Computed values

## baddeleyite-type HfO2, Au_Hf, total magnetic moment 1 μB for q = 0 and 0 μB for q = -1
r2SCAN + one-dimensional multiphonon theory with HSE06 coupling results
remark: one charge is never the lowest (negative U); the host also self-traps holes; from an extrapolated curve; such values missed their lab check badly, and real capture can be far faster
direct multiphonon capture cross-section at 300 K (hole capture at charge -1): 8.7e-16 cm²